Computed values

At the GW (G0W0@r2SCAN) level, orthorhombic AlInO₃ (Pnma) (start: r²SCAN) shows a calculated VBM–CBM gap of 4.7 eV.

According to G0W0 with spin-orbit coupling, orthorhombic Cd₂HgSe₂S (Cmc2₁) has a calculated VBM–CBM gap of 1.2 eV.